Computed values

PBEsol on r2SCAN geometries predicts that the recoil ejection of HfS from the surface of S-substituted monoclinic HfO₂(1̄11) (6.9 S/nm² on O sites, starting from the bare surface) (HfS kicked as a unit along the outward surface normal, shared ligands included, bound by 4 Hf-S and 1 S-Hf bonds, Hf 1.21 Å below the topmost atom, 1.31 nm² supercell, T = 0 K) (remark: not checked against measurements) has a frozen-atom removal energy (to take neutral HfS far away with every atom frozen) of 12.97 eV. PBEsol on r2SCAN geometries predicts that the recoil ejection of Al from the surface of bare Al(110) slab (0 K, 0.90 nm² cell, Al kicked outward along the normal, 11 Al-Al bonds to the surface, 1.28 Å below the topmost atom) (remark: the same calculation in r2SCAN missed its lab check on differences between elements' cohesive energies) has a frozen-atom removal energy (to take neutral Al far away with every atom frozen) of 4.56 eV. r2SCAN+rVV10 on r2SCAN geometries predicts that the recoil ejection of H from the surface of silicon (110) terminated by hydrogen on each top silicon atom, then given 6.4 more hydrogen atoms per nm² (momentum imparted along the outward normal to the topmost atom, H, held to the surface by 1 H-Si bond, 1.25 nm² surface cell at 0 K) (remark: the same calculation in r2SCAN missed its lab check on differences between elements' cohesive energies) has a frozen-atom removal energy (to take neutral H far away with every atom frozen) of 3.83 eV. HSE06 on r2SCAN geometries predicts that the recoil ejection of SiH from the surface of (100)-oriented Si₀.₅Ge₀.₅ (2×1 surface reconstruction, termination of 1 H/dimer atom) (collective outward-normal kick to SiH, 2 Si-Si and 1 Si-Ge surface bonds, Si 1.54 Å below the highest atom, 1.22 nm² cell, 0 K) (remark: not checked against measurements) has a frozen-atom removal energy (to take neutral SiH far away with every atom frozen) of 7.02 eV. RPBE on r2SCAN geometries predicts that the recoil ejection of Ni from the surface of bare Ni(111) (kick along the outward normal to the Ni atom, which has 9 Ni-Ni bonds to the surface and is outermost, 0.62 nm² cell at 0 K) (remark: the same calculation in r2SCAN missed its lab check on differences between elements' cohesive energies) has a frozen-atom removal energy (to take neutral Ni far away with every atom frozen) of 5.06 eV. PBEsol on r2SCAN geometries gives the recoil ejection of CuI from the surface of copper (111) (clean starting surface, added iodine coverage 4.6 nm⁻²) (kick along the outward normal to the group CuI as a whole with ligands that it shared with its neighbours, which has 9 Cu-Cu and 2 I-Cu bonds to the surface and whose Cu lies 2.22 Å below the highest atom, 0.66 nm² cell at 0 K) (remark: the same calculation in r2SCAN missed its lab check on differences between elements' cohesive energies) a frozen-atom removal energy (to take neutral CuI far away with every atom frozen) of 5.01 eV. r2SCAN+rVV10 on r2SCAN geometries gives the recoil ejection of O from the surface of uncovered (1̄11) face of ZrO₂ in the monoclinic phase (PKA: outermost O, 2 O-Zr bonds to the surface, polar angle 50° from the outward normal, random unblocked azimuth, 1.33 nm² cell, 0 K) (remark: not checked against measurements) a frozen-atom removal energy (to take neutral O far away with every atom frozen) of 9.51 eV. RPBE on r2SCAN geometries gives the recoil ejection of HCl from the surface of SiO₂(0001) (α-quartz) with 9.7 geminal silanols/nm², post-modified with 4.2 HCl/nm² (centre-of-mass kick of HCl away from the surface along its normal, not covalently bonded, H lying 0.93 Å below the highest atom, 1.44 nm² cell, 0 K) (remark: not checked against measurements) a frozen-atom removal energy (to take neutral HCl far away with every atom frozen) of 0.03 eV. r2SCAN+rVV10 on r2SCAN geometries predicts that the recoil ejection of N from the surface of molybdenum (110) (clean starting surface, added nitrogen coverage 1.2 nm⁻²) (T = 0 K, cell area A = 0.84 nm², outward recoil ⊥ surface, outermost N bound to 4 substrate Mo atoms) (remark: the same calculation in r2SCAN missed its lab check on differences between elements' cohesive energies) has a frozen-atom removal energy (to take neutral N far away with every atom frozen) of 6.70 eV. r2SCAN+rVV10 on r2SCAN geometries predicts that the recoil ejection of GeH from the surface of Ge(100)-(2×1):OH,H (one OH and one H per dimer, same-side OH ordering along the row) (GeH group with 3 Ge–Ge bonds to the solid and its Ge at 2.12 Å below the outermost atom, launched as a whole along the outward normal, 1.28 nm² surface cell, T = 0 K) (remark: the same calculation in r2SCAN missed its lab check on differences between elements' cohesive energies) has a frozen-atom removal energy (to take neutral GeH far away with every atom frozen) of 5.83 eV. PBEsol on r2SCAN geometries predicts that the recoil ejection of W from the surface of initially bare W(110), then modified (added F: 4.7 per nm²) (kick along the outward normal to the W atom, which has 10 W-W and 1 W-F bonds to the surface and lies 1.59 Å below the highest atom, 0.85 nm² cell at 0 K) (remark: the same calculation in r2SCAN missed its lab check on differences between elements' cohesive energies; the free atom's calculated spin isn't the real one's) has a frozen-atom removal energy (to take neutral W far away with every atom frozen) of 10.80 eV. RPBE on r2SCAN geometries gives the recoil ejection of Si from the surface of bare C54-TiSi2(001) (kick 25° from the outward normal at a random open azimuth to the Si atom, which has 4 Si-Ti and 3 Si-Si bonds to the surface and is outermost, 1.57 nm² cell at 0 K) (remark: not checked against measurements) a frozen-atom removal energy (to take neutral Si far away with every atom frozen) of 4.98 eV. r²SCAN predicts that the recoil ejection of F from the surface of initially bare diamond(100), with symmetric dimers (2×1), then modified (added F: 4.0 per nm²) (momentum imparted along the outward normal to the topmost atom, F, held to the surface by 1 F-C bond, 1.01 nm² surface cell at 0 K) (remark: this method missed its lab check on differences between elements' cohesive energies) has a frozen-atom removal energy (to take neutral F far away with every atom frozen) of 5.03 eV. RPBE on r2SCAN geometries predicts that the recoil ejection of SiF2(NH2)(NH3) from the surface of amorphous Si₃N₄ bearing NH₂ and NH, reconstructed and then loaded with 6.9 HF per square nanometre (kick along the outward normal to the group fragment of 1 Si, 2 F, 2 N and 5 H as a whole, which has 1 Si-N bond to the surface and whose Si lies 1.24 Å below the highest atom, 1.16 nm² cell at 0 K) (remark: not checked against measurements; a learned potential made the glass) has a frozen-atom removal energy (to take neutral fragment of 1 Si, 2 F, 2 N and 5 H far away with every atom frozen) of 4.90 eV. r2SCAN+rVV10 on r2SCAN geometries gives the recoil ejection of Ti from the surface of initially bare TiN(100), with N replaced by O at 5.6 per nm² (outward kick perpendicular to the surface on the Ti atom (3 Ti-N plus 2 Ti-O surface bonds, 0.27 Å below the top atom), 0.71 nm² supercell at 0 K) (remark: not checked against measurements; the free atom's calculated spin isn't the real one's) a frozen-atom removal energy (to take neutral Ti far away with every atom frozen) of 8.13 eV.